Computed values

r2SCAN+rVV10 gives the (111) surface plane of copper cadmium tin sulfide Cu2CdSn3S8 (#212) (remark: may be polar) a surface energy γ of 0.62 J/m².

r²SCAN predicts that the cesium palladium platinum germanide CsPdPtGe2 (#22) has an atomic volume of 26.1 Å³/atom.

r²SCAN gives Be2GeSi5As4 (Cm) a crystallographic density Dx of 3.75 g/cm^3, an energy above the convex hull of competing phases of 25 meV per atom and a crystal binding energy relative to isolated atoms of 4.03 eV per atom.

r2SCAN+U gives the magnesium nickel oxide MgNi2O4 (#10) a largest atom-resolved magnetic moment of 1.70 μB, a magnetic polarization J of 0.00 T and an energy of the lowest non-ferromagnetic order relative to the ferromagnetic state of -5 meV per magnetic atom.

r²SCAN gives the (001) surface of LaFeOsSi2 (I-4m2) a surface energy γ of 1.46 J/m².

r²SCAN gives the calcium tantalum nitride Ca2Ta3N6 (#162) a formation energy from the elements of -1.22 eV per atom.

r2SCAN+U gives the cobalt aluminum oxide CoAl3O6 (#167) a crystallographic density Dx of 4.60 g/cm^3 and an energy above the convex hull of competing phases of 25 meV per atom.

HSE gives the lead chromium sulfide Pb15CrS32 (#79) an atomic volume of 23.9 Å³/atom.

r²SCAN predicts that V14N15 (R-3m) has an energy above the convex hull of competing phases of 58 meV per atom and a total density of states (TDOS) at EF of 0.25 per eV per atom.

HSE gives cubic In2Ge2O7 a theoretical smallest direct band-gap energy Eg,dir of 3.12 eV and a theoretical fundamental gap including spin–orbit effects of 3.09 eV. Measurements on In2Ge2O7 (C2/m) find a band gap of 4.43 eV.

r2SCANh predicts that the gallium rhenium nitride Ga15ReN16 (#217) has a theoretical bandgap of 0.23 eV.

r²SCAN gives rocksalt TaC a crystallographic density Dx of 14.43 g/cm^3, an energy above the convex hull of competing phases of -30 meV per atom, a crystal binding energy relative to isolated atoms of 8.47 eV per atom and a total density of states (TDOS) at EF of 0.30 per eV per atom. When it is measured, the density is 14.5 g/cm³ (cubic, 293 K) and the cohesive energy is 8.485 eV per atom (NaCl-type).